TaS2, sheet by DFT (PBE) -> electron work function 5.91 eV
HfVSe2Te2, sheet, on the lattice of HfTaSe2Te2 by DFT (PBEsol) (remark: doubtful) -> electron work function 5.13 eV
NbS₂, free-standing 2D crystal, biaxial in-plane strain ε = +1% by DFT (r2SCAN) -> electron work function 6.25 eV
ordered W₀.₅Mo₀.₅Te₂, free-standing 2D crystal by DFT (PBE) -> electron work function 4.38 eV
VOCl, free-standing 2D crystal, biaxial in-plane strain ε = +2.4% by DFT (PBEsol) -> electron work function 5.37 eV
CdC₁₂, free-standing 2D crystal by DFT-LDA -> electron work function 4.53 eV
MoNbS₂Se₂, free-standing 2D crystal by revPBE (remark: doubtful) -> electron work function 5.54 eV
ordered NbS₁.₅Se₀.₅, free-standing 2D crystal, biaxial in-plane strain ε = +2.4% by DFT-LDA -> electron work function 6.22 eV